hexagonal diamond (C) / rev-vdW-DF2 / lowest optical phonon at the zone centre (negative if imaginary): 523.4 cm⁻¹
ZrTiNb2N4 (C2/m), uniaxial strain ∥ [100]: +1% / GGA-PBE / volume: 10.9 Å³/atom
GeSb2STe3, 2D sheet, +3% in-plane uniaxial strain perpendicular to the shortest lattice vector / r²SCAN / mean distance to the nearest neighbour: 2.832 Å / height between the outermost atoms: 10.85 Å / shortest distance from S to its first shell of neighbours: 2.622 Å / longest distance from S to its first shell of neighbours: 2.915 Å / transverse strain in the plane: -1.212 %
ZrPd5 (F-43m) / PET-OMat-S (machine-learned potential) / volume: 16.6 Å³/atom
LuYOsMg (F-43m) / GGA-PBEsol / volume: 20.6 Å³/atom
YTaO4 (P-4m2), 4.5 GPa / GGA-PBE / hole mass (harmonic mean over directions): 1.290 m_e
SnPtS4 (P2/m), (001) plane strained biaxially by -2% / PBE+D3(BJ) / hole mass (harmonic mean over directions): 0.428 m_e / energy relative to the unstrained cell: 5.810 meV/atom / mean in-plane stress, positive in tension: -2.298 GPa
GaAlAsP (Pm) / optB88-vdW / calculated band gap: 1.31 eV